Task: estimate the r²SCAN on HSE06 geometries result for the Li–S complex (LiAl–SN) in w-aluminum nitride (charge 0, spin 1/2, about Cs symmetry, nucleus: N with 4 Al at 1.89 to 1.90 Å, 2.88 Å from the atom with the most spin) (remark: in a test radical the isotropic part was over 25% off the all-electron value).
Answer: a_iso(¹⁴N) 3.25 MHz and nitrogen-14 anisotropic hyperfine parameter (A∥ − a)/2 2.32 MHz

Task: estimate the hybrid DFT (HSE06) result for As on N's site next to Fe on Ga's site in wurtzite GaN (space group P63mc) (charge +1, spin 2, about C3v symmetry, nucleus: N with 4 Ga at 1.97 to 2.00 Å, 2.66 Å from the atom with the most spin) (remark: may be spin-contaminated).
Answer: a_iso(¹⁴N) 1.03 MHz, nitrogen-14 anisotropic hyperfine parameter (A∥ − a)/2 0.44 MHz, ¹⁴N NQCC 0.29 MHz, ηQ 0.00, site spin magnetisation (Voronoi-cell integration) 0.021 electrons and s-orbital spin population in the atom's PAW sphere 0.002 electrons